Simulation summary

[DFT (r2SCAN)] Σ39 (752)[-111] symmetric tilt grain boundary in diamond-cubic Si: shortest Si-Si distance = 2.29 Å
[DFT (r2SCAN)] [11̄0] asymmetric tilt grain boundary Σ11 (771̄)//(5̄5̄7) of fcc iridium (remark: not checked against measurements): work of separation = 4.29 J/m²
[r2SCAN ΔSCF on r2SCAN+rVV10 geometries] β-Si₃N₄(0001) termination carrying 6.0 NH₂ + 6.0 NH per nm², F atom (in F5W; bonded to W; F-W 1.92 Å) of the adsorbed product of the step N-H* + WF6 → N-WF5* + HF, adsorbed at an areal density of 0.67/nm² (remark: not checked against measurements; the product may have lower forms): initial-state part of the F 1s shift (relative to F bonded to W in gaseous WF6) = -4.98 eV
[DFT (r2SCAN)] interstitial H in amorphous InGaZnO4 of low density (4.75 g/cm³), charge -1, as a hydroxyl whose O is bonded to Ga at 1.98 Å, In at 2.32 Å, with the next O 3.14 Å from H (remark: a learned potential made the glass; this method's wavenumbers just missed their lab check): harmonic O-H stretch wavenumber = 3804 cm-1, O-H bond length = 0.962 Å, Bader charge of H = 0.55 e